crystal & space group & method & remark & result \\
\hline
monoclinic Cu3HoO8Pb2Sr2 & P21/c, No. 14 & HSE & 4f levels left out & theoretical min. direct gap 2.45 eV; theoretical band gap including spin-orbit coupling 2.40 eV \\
NaHgReO4 & Cmcm & HSE & - & theoretical min. direct gap 3.52 eV; theoretical band gap including spin-orbit coupling 3.35 eV; theoretical minimum direct band gap with spin-orbit coupling 3.52 eV \\
trigonal F6KNaRu & P-31c, No. 163 & HSE & - & theoretical min. direct gap 2.49 eV \\
Ga4SnO7 & Pmn21 & HSE & - & theoretical min. direct gap 4.25 eV; theoretical band gap including spin-orbit coupling 3.89 eV; theoretical minimum direct band gap with spin-orbit coupling 4.24 eV \\
triclinic lithium tetramolybdate (Li2Mo4O13) & P-1, No. 2 & HSE & - & theoretical min. direct gap 3.59 eV; theoretical band gap including spin-orbit coupling 3.57 eV \\
TiO(SO4)·H2O & P212121 & HSE & - & theoretical min. direct gap 4.21 eV; theoretical band gap including spin-orbit coupling 4.19 eV \\
monoclinic La2SnTe4 & C2/m, No. 12 & HSE & - & theoretical min. direct gap 1.49 eV; theoretical band gap including spin-orbit coupling 1.07 eV; theoretical minimum direct band gap with spin-orbit coupling 1.42 eV \\
trigonal Li3LuSb2 & P-3m1, No. 164 & HSE & - & theoretical min. direct gap 1.45 eV; theoretical band gap including spin-orbit coupling 0.00 eV \\
monoclinic Cs2Mg(SeO4)2·6H2O & P21/c, No. 14 & HSE & - & theoretical min. direct gap 6.20 eV; theoretical band gap including spin-orbit coupling 6.18 eV \\
CdMnIn4Se8 & P-4 & r2SCAN+rVV10 & - & theoretical min. direct gap 1.43 eV \\
orthorhombic F6FeNaSr & P212121, No. 19 & HSE & - & theoretical min. direct gap 6.33 eV \\
Ga2SnCl8 & C2/m & HSE & - & theoretical min. direct gap 4.52 eV; theoretical band gap including spin-orbit coupling 4.28 eV; theoretical minimum direct band gap with spin-orbit coupling 4.41 eV \\